Simulation summary

r2SCAN predicts that Ti9Fe2Au16 (space group Imm2) (middle pair) has a near-Fermi-level density of states (DOS, window half-width ≈ 0.4 eV) of 0.428 states/eV per atom.

HSE06 predicts that a neutral H vacancy (9-fold site) in ErH3 (space group P-3c1) (24-atom cell) (remark: doubtful: the result may owe much to the strain of another method's geometry) has a near-Fermi-level density of states (DOS, window half-width ≈ 0.4 eV) of 0.044 states/eV per atom and a spin polarization near E_F of 62.69 %.

r2SCAN-L gives the neutral Si vacancy (V_Si) in Ti₃Ta₃C₄Si₂ (space group P-3m1, #164) (48-atom cell, chemical potentials of the pure elements) (remark: doubtful: it includes the strain energy of another functional's geometry) a formation enthalpy of 1.56 eV.

HISS predicts that a (10-10)-oriented surface of Ti₂Co₃Ge (space group P6₃/mmc, #194) (thickness t = 12.5 Å) has a calculated band gap E_g of 0.00 eV.

WC predicts that a (110)-oriented surface of FeNi₂ (space group I4/mmm, #139) (thickness t = 3.5 Å) has a net magnetic moment μ of 1.45 Bohr magnetons per atom.

SevenNet-l3i5 (machine-learned potential) gives Cr₃B₂ (space group P4/mbm, #127) (remark: without LO-TO splitting) a highest optical phonon frequency at Γ of 716 cm-1.

r2SCAN+D3(BJ) predicts that Te substituting for Se (Te_Se) (next to 3 W) in TaWS₂Se₂ (space group R3m, #160) (1 in every 8 substituted) (remark: doubtful: the average over energy may be far from the value at the Fermi level itself, and can even change the other way) has a near-Fermi-level density of states (DOS, window half-width ≈ 0.4 eV) of 0.336 states/eV per atom.

PET-MAD-S 1.6 (machine-learned potential) predicts that Sr2InGa3S8 (space group P222) has a V/N of 24.4 Å^3/atom.

r2SCAN+rVV10 gives Sb substituting for S (5-fold site) in SrSnS3 (space group Cmcm) (1 in 18) a total magnetic moment per cell of 1 μ_B and a largest local spin magnetic moment μ_spin of 0.404 μ_B.

r2SCAN predicts that a (110)-oriented surface of Sc₅MnCu₄ (space group P4/mmm, #123) (thickness t = 9.0 Å) (remark: doubtful) has a net magnetic moment μ of 0.27 Bohr magnetons per atom.

r2SCAN predicts that Cu substituting for Ta (Cu_Ta) in fergusonite gadolinium orthotantalate (space group C2/c, #15) (1 in every 4 substituted) has a total magnetic moment per cell of 28 μ_B and a largest local spin magnetic moment μ_spin of 6.930 μ_B.

r2SCAN gives Sr substituting for La (Sr_La) in LaIrPdAs₂ (space group P4/nmm, #129) (1 in every 8 substituted) a substitution energy E_sub of 1.13 eV.

LDA predicts that a 2D sheet of InSnTe has an E_vac − E_CBM of 4.83 eV.

PET-MAD-S 1.6 (machine-learned potential) predicts that RhCu₃Al₆ (space group P3m1, #156) has an elastic tensor component C44 of 70.91 GPa, a Poisson's ratio (Voigt–Reuss–Hill average) of 0.234, a longitudinal wave velocity of the polycrystalline aggregate of 6.545 km/s, a polycrystalline transverse sound velocity of 3.856 km/s and a Debye temperature derived from elastic moduli of 518.6 K.

MS1 gives a (10-10)-oriented surface of YScPd₂Ga₂ (space group P-3m1, #164) (thickness t = 11.4 Å) (remark: doubtful: it includes the strain energy of another functional's geometry) an E_surf of 1.82 J/m2.

PBEsol predicts that TaPt (space group Pmma, #51) (remark: without LO-TO splitting) has a highest optical phonon frequency at Γ of 190 cm-1.

r2SCAN+SOC predicts that Sr substituting for La (Sr_La) in CaLa₂CoBi (space group P2/m, #10) (1 in every 12 substituted) has a near-Fermi-level density of states (DOS, window half-width ≈ 0.4 eV) of 0.549 states/eV per atom.

HISS predicts that Hg substituting for Ag (Hg_Ag) in AgNCO (space group P2₁/m, #11) (1 in every 8 substituted) has a calculated largest spacing between adjacent energy levels near the Fermi level of 2.343 eV, a calculated occupied-unoccupied gap of 1.466 eV, a total magnetic moment per cell of 1 μ_B and a largest local spin magnetic moment μ_spin of 0.328 μ_B.

r2SCAN predicts that the (010) surface of Ag2SiTe3 (space group Cc) (6.6 Å film) has an ionization energy of 5.38 eV.

HSEsol gives a (110)-oriented surface of NbRh (space group Pmma, #51) (thickness t = 3.7 Å) a calculated band gap E_g of 0.00 eV. When bulk NbRh (phase not stated) is measured, the band gap is 0 eV (a metal, no gap).

HSE06 predicts that a (001)-oriented surface of Ti₆CO₂ (space group Pnnm, #58) (thickness t = 13.3 Å) has an electron work function of 3.05 eV.

r2SCAN+SOC predicts that Re substituting for Nb in D022 NbPd3 (space group I4/mmm) (1 in 9) has a near-Fermi-level density of states (DOS, window half-width ≈ 0.4 eV) of 0.517 states/eV per atom.

PBEsol gives rock-salt InSe (space group Fm-3m) a near-Fermi-level density of states (DOS, window half-width ≈ 0.2 eV) of 0.485 states/eV per atom and a mean Fermi velocity ⟨v_F⟩ of 8.741 10⁵ m/s.

r2SCAN predicts that Hg substituting for Ga (Hg_Ga) (site 2 of 3) in GaAlO₃ (space group Cm, #8) (1 in every 9 substituted) has a total magnetic moment per cell of 1 μ_B and a largest local spin magnetic moment μ_spin of 0.225 μ_B.